{"formula": "AuSn", "sg": "P6/mmm", "case": "same cell size and shape as CuSn", "xc": "vdW-DF2", "minimum optical phonon frequency ω_min at the Γ point (imaginary modes negative) [cm^-1]": -90.77}
{"formula": "Li2BaGeSe2S2", "sg": "Fmm2", "case": "same cell size and shape as Li2PbGeSe2S2", "xc": "HSE06", "minimum optical phonon frequency ω_min at the Γ point (imaginary modes negative) [cm^-1]": 70.77}
{"formula": "BeMgSn2As4", "sg": "I-42m", "xc": "rVV10", "minimum optical phonon frequency ω_min at the Γ point (imaginary modes negative) [cm^-1]": 71.27}
{"formula": "MoVTe4", "sg": "P-6m2", "xc": "rVV10", "minimum optical phonon frequency ω_min at the Γ point (imaginary modes negative) [cm^-1]": 22.14}
{"formula": "ZrSn2", "sg": "I4/mcm", "xc": "vdW-DF2", "minimum optical phonon frequency ω_min at the Γ point (imaginary modes negative) [cm^-1]": 48.97}
{"formula": "Ag2Cu5Al", "sg": "I4/mmm", "xc": "PBEsol", "minimum optical phonon frequency ω_min at the Γ point (imaginary modes negative) [cm^-1]": 55.42, "300 K lattice-scattering resistivity in the basal plane [μΩ-cm]": 4.461, "e-ph resistivity at 300 K (I ∥ c) [μΩ-cm]": 4.726, "electron-phonon coupling constant λ": 0.226, "conduction-electron mean free path at 300 K [nm]": 20.30}
{"formula": "TiNbNi", "sg": "Ima2", "xc": "PBEsol", "minimum optical phonon frequency ω_min at the Γ point (imaginary modes negative) [cm^-1]": 136.5, "electron-phonon coupling constant λ": 0.564, "conduction-electron mean free path at 300 K [nm]": 2.069}
{"formula": "FrOsF6", "sg": "R-3m", "case": "+2% biaxial strain in the (10-10) plane, other dimensions held", "xc": "r²SCAN", "minimum optical phonon frequency ω_min at the Γ point (imaginary modes negative) [cm^-1]": -26.88}
{"formula": "Rb2LaBiTe4", "sg": "P2/m", "xc": "r²SCAN", "minimum optical phonon frequency ω_min at the Γ point (imaginary modes negative) [cm^-1]": 32.10, "mean electronic dielectric constant ε∞": 7.176, "zero-frequency electronic refractive index (directional average)": 2.679}
{"formula": "Ca3Al", "sg": "Pm-3m", "xc": "vdW-DF3-opt1", "minimum optical phonon frequency ω_min at the Γ point (imaginary modes negative) [cm^-1]": 117.4}
{"formula": "SrRu2O6", "sg": "P-31m", "case": "under biaxial strain of +0.8% in the (10-10) plane", "xc": "PBEsol", "minimum optical phonon frequency ω_min at the Γ point (imaginary modes negative) [cm^-1]": 105.3}
{"formula": "ZrV2C2", "sg": "R-3m", "case": "same cell size and shape as TaV2C2", "xc": "SevenNet-0 (machine-learned potential)", "minimum optical phonon frequency ω_min at the Γ point (imaginary modes negative) [cm^-1]": 166.1}
{"formula": "Rb2AgF3", "sg": "Immm", "xc": "PBEsol", "minimum optical phonon frequency ω_min at the Γ point (imaginary modes negative) [cm^-1]": -69.78, "mean electronic dielectric constant ε∞": 2.608, "zero-frequency electronic refractive index (directional average)": 1.615}
{"formula": "MgTlO6I", "sg": "P312", "case": "at 8 GPa", "xc": "PBEsol", "minimum optical phonon frequency ω_min at the Γ point (imaginary modes negative) [cm^-1]": 79.40}
{"formula": "Na2ZnO2", "sg": "R-3m", "xc": "PBEsol", "minimum optical phonon frequency ω_min at the Γ point (imaginary modes negative) [cm^-1]": 97.90}
{"formula": "K2CaCl4", "sg": "C2/m", "xc": "r²SCAN", "minimum optical phonon frequency ω_min at the Γ point (imaginary modes negative) [cm^-1]": 70.47, "mean electronic dielectric constant ε∞": 2.468, "zero-frequency electronic refractive index (directional average)": 1.571}